Calculated properties

With DD-RSH-CAM, we obtain for Au on Pb's site in galena (PbS) (space group Fm-3m) a distance from the Au atom to its nearest neighbour, S (charge -1) of 2.34 Å and a displacement of the Au atom from the lattice site (charge -1) of 1.35 Å.